crystal; symmetry; case; functional; result
Ge3C; R3m; at 8 GPa; PET-MAD-S 1.6 (machine-learned potential); V/N 15.8 Å^3/atom
BaZn2CTe; P3m1; -; PBE; lowest ω_opt(Γ) (< 0 if imaginary) 60.13 1/cm